DFT results

BaZnO2 (barium zincate) (space group P3_121, No. 152), -3% uniaxial strain along [1-100] by LDA → calculated smallest direct gap 2.291 eV